Relaxed structures from a DFT study of the reaction O-AlEt2* + H2O2 → O-AlEt(OOH)* + C2H6 (co-reactant's ligand exchange; following O-H* + AlEt3 → O-AlEt2* + C2H6; the grafted Al is bonded to one O and one OH of the surface) on α-cristobalite SiO2(101) with 4.9 single silanols per nm²

They can include metastable forms, forms that only their symmetry keeps from distorting, and reference structures, such as a clean host or a free molecule. Many lattices were held, and may come from another functional. Learned potentials proposed many of the starting structures, and made any amorphous part.

A slab (1 Al, 2 C, 21 H, 66 O and 32 Si atoms), relaxed in r2SCAN+rVV10 with the first 40 atoms held:
122
Lattice="12.8567 0 0 -2.0524 12.6918 0 0 0 25" pbc="T T F"
H 7.08 2.814 6
H 3.353 5.987 6
H -0.375 9.16 6
H 8.755 12.333 6
H 1.73 0.184 6.474
H 10.859 3.357 6.474
H 7.132 6.53 6.474
H 3.405 9.703 6.474
O 5.86 1.102 7.332
O 2.133 4.275 7.332
O 11.262 7.448 7.332
O 7.535 10.621 7.332
Si 6.589 2.542 7.355
Si 2.862 5.715 7.355
Si -0.866 8.888 7.355
Si 8.264 12.061 7.355
Si 2.254 0.295 7.843
O 9.267 0.518 7.774
Si 11.383 3.467 7.843
O 5.539 3.691 7.774
Si 7.656 6.64 7.843
O 1.812 6.864 7.774
Si 3.929 9.813 7.843
O 10.941 10.037 7.774
O 0 2.816 7.898
O 9.129 5.989 7.898
O 5.402 9.162 7.898
O 1.675 12.335 7.898
Si 5.232 0.017 8.345
O 2.383 1.84 8.29
Si 1.505 3.19 8.345
O 11.512 5.013 8.29
Si 10.634 6.363 8.345
O 7.785 8.186 8.29
Si 6.907 9.536 8.345
O 4.058 11.358 8.29
O 7.806 2.577 8.414
O 4.078 5.75 8.414
O 0.351 8.923 8.414
O 9.481 12.096 8.414
Si 9.107 1.718 8.857
O 10.407 2.675 8.867
Si 5.379 4.895 8.856
O 6.682 5.849 8.865
Si 1.65 8.063 8.851
O 2.953 9.021 8.865
Si 10.782 11.237 8.856
O -0.776 12.197 8.864
O 5.213 0.672 9.82
O 1.514 3.844 9.816
O 10.645 7.005 9.824
O 6.946 10.194 9.814
O 1.459 7.459 10.336
O 8.921 1.144 10.363
O 5.198 4.352 10.37
O 10.601 10.653 10.352
O 5.452 8.531 11.187
Si 6.253 9.938 11.237
Si 4.52 0.461 11.261
O 0.055 2.201 11.253
Si 0.835 3.623 11.258
O 9.186 5.354 11.253
Si 9.968 6.775 11.265
O 1.674 11.748 11.268
O 3.555 1.701 11.618
O -0.188 4.834 11.575
O 8.946 7.986 11.588
O 5.226 11.15 11.554
Si 9.393 1.358 11.902
Si 5.652 4.577 11.911
Si 1.917 7.721 11.869
Si 11.068 10.877 11.892
O 3.393 7.118 12.144
O 10.865 0.774 12.177
O 7.118 3.964 12.191
O 2.047 9.293 12.172
O -0.329 10.263 12.177
O -1.679 12.45 12.236
O 5.736 0.474 12.347
O 9.467 2.922 12.282
O 5.771 6.146 12.296
Si 12.423 1.145 12.393
O 1.996 3.68 12.379
Si 8.674 4.323 12.402
O 11.123 6.811 12.398
Si 4.932 7.523 12.355
O 7.388 9.965 12.386
Si 1.223 10.67 12.417
Si -0.405 5.948 12.736
Si 8.721 9.108 12.738
Si 4.988 12.294 12.662
O 8.335 0.537 12.839
Si 3.304 2.816 12.782
O 0.864 6.946 12.825
O 9.985 10.109 12.827
O 4.606 3.79 12.86
O 5.169 8.307 13.779
O 1.581 11.258 13.847
O -0.172 1.808 13.854
O 8.929 5.002 13.86
O 4.549 11.422 14.044
H 4.879 10.502 14.079
H 0.742 1.771 14.18
O 2.946 2.157 14.204
H 9.841 4.964 14.186
O -0.759 5.222 14.151
H 6.058 8.213 14.156
O 8.351 8.391 14.154
H -0.309 4.396 14.364
H 8.767 7.545 14.356
H 5.969 2.043 14.621
H 3.634 1.588 14.652
Al 2.854 11.587 14.979
O 4.826 0.656 15.234
O 6.157 1.265 15.17
H 2.969 8.456 15.286
H 1.382 8.985 15.825
C 2.434 8.928 16.117
C 3.001 10.32 16.446
H 4.044 10.232 16.779
H 2.5 8.242 16.968
H 2.472 10.733 17.316

A slab (1 Al, 2 C, 21 H, 66 O and 32 Si atoms), relaxed in r2SCAN+rVV10 with the first 40 atoms held:
122
Lattice="12.8567 0 0 -2.0524 12.6918 0 0 0 25" pbc="T T F"
H 7.08 2.814 6
H 3.353 5.987 6
H -0.375 9.16 6
H 8.755 12.333 6
H 1.73 0.184 6.474
H 10.859 3.357 6.474
H 7.132 6.53 6.474
H 3.405 9.703 6.474
O 5.86 1.102 7.332
O 2.133 4.275 7.332
O 11.262 7.448 7.332
O 7.535 10.621 7.332
Si 6.589 2.542 7.355
Si 2.862 5.715 7.355
Si -0.866 8.888 7.355
Si 8.264 12.061 7.355
Si 2.254 0.295 7.843
O 9.267 0.518 7.774
Si 11.383 3.467 7.843
O 5.539 3.691 7.774
Si 7.656 6.64 7.843
O 1.812 6.864 7.774
Si 3.929 9.813 7.843
O 10.941 10.037 7.774
O 0 2.816 7.898
O 9.129 5.989 7.898
O 5.402 9.162 7.898
O 1.675 12.335 7.898
Si 5.232 0.017 8.345
O 2.383 1.84 8.29
Si 1.505 3.19 8.345
O 11.512 5.013 8.29
Si 10.634 6.363 8.345
O 7.785 8.186 8.29
Si 6.907 9.536 8.345
O 4.058 11.358 8.29
O 7.806 2.577 8.414
O 4.078 5.75 8.414
O 0.351 8.923 8.414
O 9.481 12.096 8.414
Si 9.107 1.719 8.857
O 10.407 2.675 8.867
Si 5.379 4.895 8.857
O 6.682 5.849 8.864
Si 1.65 8.063 8.85
O 2.953 9.02 8.865
Si 10.782 11.237 8.857
O -0.775 12.197 8.864
O 5.207 0.669 9.822
O 1.515 3.851 9.812
O 10.644 7.007 9.824
O 6.951 10.19 9.815
O 1.452 7.454 10.332
O 8.923 1.147 10.364
O 5.201 4.357 10.374
O 10.606 10.657 10.355
O 0.062 2.203 11.243
O 5.448 8.537 11.193
Si 6.255 9.94 11.237
Si 4.526 0.471 11.271
Si 0.833 3.63 11.251
O 9.181 5.362 11.256
Si 9.967 6.782 11.266
O 1.685 11.756 11.303
O 5.232 11.159 11.539
O 3.56 1.71 11.626
O -0.197 4.836 11.564
O 8.948 7.995 11.588
Si 9.398 1.366 11.902
Si 5.651 4.586 11.916
Si 1.912 7.714 11.863
Si 11.07 10.883 11.896
O 3.389 7.111 12.129
O 10.871 0.785 12.175
O 7.116 3.971 12.2
O 2.044 9.286 12.164
O -0.328 10.269 12.184
O -1.675 12.458 12.237
O 5.755 0.496 12.344
O 9.466 2.93 12.28
O 5.771 6.155 12.301
Si 12.43 1.154 12.39
O 1.994 3.697 12.37
Si 8.673 4.33 12.407
O 11.123 6.815 12.397
Si 4.923 7.527 12.358
O 7.386 9.97 12.391
Si 1.226 10.663 12.434
Si -0.41 5.944 12.732
Si 8.722 9.115 12.742
Si 4.998 12.299 12.65
O 8.345 0.541 12.841
Si 3.298 2.831 12.783
O 0.863 6.94 12.823
O 9.984 10.118 12.828
O 4.6 3.803 12.864
O -0.164 1.829 13.846
O 5.138 8.313 13.784
O 8.933 5.007 13.865
O 1.583 11.215 13.879
O 4.555 11.43 14.029
O -0.763 5.208 14.141
H 4.887 10.511 14.07
H 0.751 1.796 14.172
O 2.922 2.18 14.204
H 9.847 4.971 14.186
H 6.017 8.211 14.179
O 8.358 8.398 14.158
H -0.333 4.366 14.334
H 8.771 7.549 14.356
H 6.025 1.984 14.604
H 3.61 1.61 14.653
Al 2.868 11.588 14.982
O 4.794 0.659 15.175
O 6.117 1.279 15.264
H 2.996 9.375 16.204
H 5.335 10.263 16.54
C 3.147 10.421 16.507
H 2.347 10.619 17.234
C 4.513 10.572 17.195
H 4.714 11.61 17.479
H 4.591 9.965 18.103

A slab (1 Al, 2 C, 21 H, 66 O and 32 Si atoms), relaxed in r2SCAN+rVV10 with the first 40 atoms held:
122
Lattice="12.8567 0 0 -2.0524 12.6918 0 0 0 25" pbc="T T F"
H 7.08 2.814 6
H 3.353 5.987 6
H -0.375 9.16 6
H 8.755 12.333 6
H 1.73 0.184 6.474
H 10.859 3.357 6.474
H 7.132 6.53 6.474
H 3.405 9.703 6.474
O 5.86 1.102 7.332
O 2.133 4.275 7.332
O 11.262 7.448 7.332
O 7.535 10.621 7.332
Si 6.589 2.542 7.355
Si 2.862 5.715 7.355
Si -0.866 8.888 7.355
Si 8.264 12.061 7.355
Si 2.254 0.295 7.843
O 9.267 0.518 7.774
Si 11.383 3.467 7.843
O 5.539 3.691 7.774
Si 7.656 6.64 7.843
O 1.812 6.864 7.774
Si 3.929 9.813 7.843
O 10.941 10.037 7.774
O 0 2.816 7.898
O 9.129 5.989 7.898
O 5.402 9.162 7.898
O 1.675 12.335 7.898
Si 5.232 0.017 8.345
O 2.383 1.84 8.29
Si 1.505 3.19 8.345
O 11.512 5.013 8.29
Si 10.634 6.363 8.345
O 7.785 8.186 8.29
Si 6.907 9.536 8.345
O 4.058 11.358 8.29
O 7.806 2.577 8.414
O 4.078 5.75 8.414
O 0.351 8.923 8.414
O 9.481 12.096 8.414
Si 5.378 4.889 8.846
Si 9.106 1.72 8.854
O 10.407 2.677 8.864
O 6.676 5.852 8.866
Si 1.654 8.063 8.855
O 2.954 9.023 8.864
Si 10.783 11.238 8.857
O -0.776 12.198 8.864
O 5.217 0.698 9.805
O 1.514 3.855 9.812
O 10.658 7.018 9.818
O 6.888 10.18 9.829
O 5.195 4.266 10.326
O 1.507 7.462 10.35
O 8.927 1.147 10.356
O 10.61 10.664 10.36
O 0.039 2.23 11.245
Si 0.823 3.647 11.249
O 9.135 5.421 11.235
Si 4.537 0.497 11.252
Si 9.956 6.816 11.25
O 5.389 8.632 11.338
Si 6.224 10.023 11.287
O 1.708 11.771 11.251
O 8.961 8.055 11.546
O 3.526 1.714 11.596
O -0.191 4.868 11.558
O 5.248 11.262 11.622
Si 9.398 1.413 11.887
Si 5.66 4.534 11.851
Si 1.924 7.741 11.894
Si 11.085 10.908 11.896
O 5.78 6.127 12.098
O 10.857 0.796 12.173
O 9.528 2.992 12.198
O 7.126 3.942 12.16
O 2.051 9.316 12.177
O -0.307 10.313 12.185
O -1.68 12.484 12.231
O 5.731 0.577 12.343
O 3.386 7.135 12.258
Si 12.411 1.172 12.385
O 1.981 3.7 12.376
Si 8.672 4.348 12.367
O 11.099 6.829 12.396
Si 4.949 7.473 12.376
O 7.406 10.025 12.393
Si 1.252 10.709 12.409
Si 3.301 2.84 12.745
Si -0.422 5.972 12.726
Si 8.731 9.156 12.714
O 4.591 3.818 12.83
O 0.839 6.979 12.824
O 10.011 10.132 12.841
Si 4.985 12.404 12.751
O 8.327 0.681 12.856
O -0.187 1.842 13.846
O 8.917 5.007 13.837
O 1.62 11.333 13.826
O 5.371 7.95 13.904
O -0.772 5.231 14.134
H 6.337 7.927 14.055
O 8.334 8.387 14.106
H 0.726 1.804 14.17
O 2.905 2.186 14.176
H 9.828 4.963 14.164
O 4.594 11.733 14.168
H -0.336 4.393 14.327
H 8.842 7.603 14.345
H 3.529 1.653 14.684
H 5.022 10.654 14.889
Al 2.932 11.591 14.931
H 4.911 8.999 14.959
O 4.825 9.816 15.557
H 5.048 1.328 15.702
O 3.367 9.973 15.668
C 4.737 0.384 16.183
H 3.685 0.515 16.474
H 6.658 0.123 17.202
C 5.595 0.217 17.451
H 3.263 12.007 18.001
H 5.5 1.065 18.136

A slab (1 Al, 2 C, 21 H, 66 O and 32 Si atoms), relaxed in r2SCAN+rVV10 with the first 40 atoms held:
122
Lattice="12.8567 0 0 -2.0524 12.6918 0 0 0 25" pbc="T T F"
H 7.08 2.814 6
H 3.353 5.987 6
H -0.375 9.16 6
H 8.755 12.333 6
H 1.73 0.184 6.474
H 10.859 3.357 6.474
H 7.132 6.53 6.474
H 3.405 9.703 6.474
O 5.86 1.102 7.332
O 2.133 4.275 7.332
O 11.262 7.448 7.332
O 7.535 10.621 7.332
Si 6.589 2.542 7.355
Si 2.862 5.715 7.355
Si -0.866 8.888 7.355
Si 8.264 12.061 7.355
Si 2.254 0.294 7.843
O 9.266 0.518 7.774
Si 11.383 3.467 7.843
O 5.539 3.691 7.774
Si 7.656 6.64 7.843
O 1.812 6.864 7.774
Si 3.929 9.813 7.843
O 10.942 10.037 7.774
O 0 2.816 7.898
O 9.129 5.989 7.898
O 5.402 9.162 7.898
O 1.675 12.335 7.898
Si 5.232 0.017 8.345
O 2.383 1.84 8.29
Si 1.505 3.19 8.345
O 11.512 5.013 8.29
Si 10.634 6.363 8.345
O 7.785 8.186 8.29
Si 6.907 9.536 8.345
O 4.058 11.358 8.29
O 7.806 2.577 8.414
O 4.078 5.75 8.414
O 0.351 8.923 8.414
O 9.48 12.096 8.414
Si 1.643 8.062 8.844
Si 9.108 1.722 8.851
O 10.41 2.676 8.867
Si 5.378 4.893 8.855
O 6.68 5.85 8.866
O 2.954 9.013 8.87
Si 10.787 11.237 8.857
O -0.774 12.2 8.864
O 5.238 0.671 9.82
O 1.544 3.848 9.814
O 10.661 7.019 9.817
O 6.901 10.141 9.85
O 1.37 7.446 10.307
O 8.936 1.152 10.357
O 5.197 4.32 10.356
O 10.646 10.66 10.36
O 0.128 2.146 11.211
O 9.214 5.356 11.223
Si 4.586 0.405 11.268
Si 0.879 3.58 11.253
Si 10.006 6.77 11.265
Si 6.305 9.904 11.332
O 1.819 11.65 11.26
O 5.486 8.511 11.369
O -0.167 4.758 11.596
O 8.994 7.974 11.623
O 3.554 1.584 11.652
O 5.299 11.129 11.703
Si 1.927 7.613 11.812
Si 9.462 1.389 11.873
Si 5.689 4.514 11.89
O 3.394 6.945 11.903
Si -1.706 10.865 11.893
O 10.921 0.757 12.117
O 7.167 3.905 12.111
O 9.569 2.952 12.249
O 2.115 9.17 12.189
O -0.236 10.254 12.155
O 5.794 6.072 12.304
O -1.601 12.437 12.261
O 5.795 0.483 12.355
Si 12.475 1.118 12.363
O 2.043 3.616 12.376
Si 8.705 4.316 12.362
O 11.177 6.771 12.38
Si 4.872 7.396 12.382
O 7.49 9.947 12.428
Si 1.334 10.578 12.397
Si -0.38 5.884 12.744
Si 5.075 12.356 12.717
O 8.411 0.616 12.843
Si 3.35 2.751 12.766
O 4.654 3.701 12.835
O 0.914 6.854 12.822
Si 8.826 9.091 12.791
O 10.084 10.106 12.837
O -0.167 1.823 13.818
O 8.895 5.004 13.826
O 1.733 11.164 13.828
O 4.877 7.939 13.905
H 0.732 1.774 14.176
O 2.953 2.121 14.212
H 9.799 5.016 14.173
O -0.742 5.167 14.16
O 8.654 8.403 14.243
H 4.119 8.471 14.244
O 4.685 11.775 14.225
H -0.382 4.286 14.317
H 8.538 7.446 14.277
H 3.552 1.528 14.677
H 5.24 11.094 14.725
Al 2.993 11.323 14.995
H 5.443 9.085 15.428
O 3.633 9.682 15.398
O 5.039 9.894 15.803
H 4.894 0.957 16.023
H 0.424 12.673 16.086
C 2.601 12.632 16.379
C 1.154 12.573 16.896
H 3.299 12.493 17.216
H 0.948 11.612 17.377
H 2.99 0.663 17.631

A slab (1 Al, 2 C, 21 H, 66 O and 32 Si atoms), relaxed in r2SCAN+rVV10 with the first 40 atoms held:
122
Lattice="12.8567 0 0 -2.0524 12.6918 0 0 0 25" pbc="T T F"
H 7.08 2.814 6
H 3.353 5.987 6
H -0.375 9.16 6
H 8.755 12.333 6
H 1.73 0.184 6.474
H 10.859 3.357 6.474
H 7.132 6.53 6.474
H 3.405 9.703 6.474
O 5.86 1.102 7.332
O 2.133 4.275 7.332
O 11.262 7.448 7.332
O 7.535 10.621 7.332
Si 6.589 2.542 7.355
Si 2.862 5.715 7.355
Si -0.866 8.888 7.355
Si 8.264 12.061 7.355
Si 2.254 0.294 7.843
O 9.266 0.518 7.774
Si 11.383 3.467 7.843
O 5.539 3.691 7.774
Si 7.656 6.64 7.843
O 1.812 6.864 7.774
Si 3.929 9.813 7.843
O 10.942 10.037 7.774
O 0 2.816 7.898
O 9.129 5.989 7.898
O 5.402 9.162 7.898
O 1.675 12.335 7.898
Si 5.232 0.017 8.345
O 2.383 1.84 8.29
Si 1.505 3.19 8.345
O 11.512 5.013 8.29
Si 10.634 6.363 8.345
O 7.785 8.186 8.29
Si 6.907 9.536 8.345
O 4.058 11.358 8.29
O 7.806 2.577 8.414
O 4.078 5.75 8.414
O 0.351 8.923 8.414
O 9.48 12.096 8.414
Si 9.11 1.721 8.85
Si 1.647 8.063 8.846
O 10.409 2.679 8.863
Si 5.38 4.894 8.852
O 6.68 5.851 8.866
O 2.953 9.017 8.869
Si 10.776 11.238 8.851
O -0.772 12.188 8.867
O 1.54 3.836 9.822
O 10.675 7.017 9.817
O 6.905 10.177 9.829
O 5.258 0.607 9.852
O 8.943 1.149 10.347
O 1.429 7.448 10.325
O 10.534 10.667 10.341
O 5.2 4.33 10.357
O 0.139 2.122 11.224
O 9.201 5.354 11.2
Si 4.621 0.392 11.321
Si 0.881 3.561 11.263
Si 9.996 6.763 11.251
O 5.454 8.552 11.281
Si 6.26 9.966 11.291
O 1.734 11.697 11.345
O 3.633 1.638 11.626
O -0.165 4.744 11.605
O 8.98 7.966 11.589
O 5.269 11.179 11.663
Si 9.435 1.385 11.873
Si 5.692 4.549 11.886
Si 1.913 7.65 11.851
Si 11.06 10.836 11.863
O -0.335 10.173 12.001
O 10.902 0.76 12.121
O 7.161 3.938 12.134
O 3.39 7.031 12.073
O 9.567 2.958 12.226
O 2.045 9.212 12.226
O 5.803 6.123 12.258
Si 4.914 7.463 12.343
O -1.644 12.393 12.272
Si 12.456 1.097 12.368
O 2.042 3.605 12.39
Si 8.712 4.318 12.354
O 11.153 6.755 12.384
O 7.438 9.941 12.397
Si 1.184 10.582 12.385
O 5.762 0.397 12.468
Si -0.396 5.876 12.743
O 8.37 0.653 12.824
Si 3.38 2.772 12.753
O 4.64 3.782 12.845
O 0.885 6.867 12.828
Si 8.751 9.071 12.754
O 10.027 10.063 12.842
Si 5.086 12.298 12.84
O -0.163 1.798 13.823
O 8.942 5.02 13.809
O 4.988 8.114 13.854
O 1.336 11.077 13.9
H 0.742 1.747 14.164
O 3.031 2.087 14.192
H 9.844 4.969 14.158
O -0.745 5.161 14.165
O 8.415 8.333 14.163
H 5.862 8.358 14.192
H -0.398 4.271 14.308
H 8.716 7.423 14.274
O 5.079 11.676 14.311
H 3.633 1.404 14.505
H 3.717 8.723 14.73
H -1.106 9.03 14.73
H 4.372 11.172 14.762
O 2.984 8.933 15.376
Al 1.613 10.223 15.367
H -0.186 7.737 15.503
C -0.753 8.654 15.696
O 3.325 10.328 15.876
H 11.214 8.367 16.267
C 0.098 9.7 16.446
H -0.523 10.57 16.691
H 0.434 9.291 17.406
